With r²SCAN, we obtain for recoil-free γ-ray resonance absorption by tin-119 in Cu2AuSn4 in R-3m, rhombohedral a mean isomer shift δ with respect to CaSnO3 or SnO2 of 2.30 mm/s.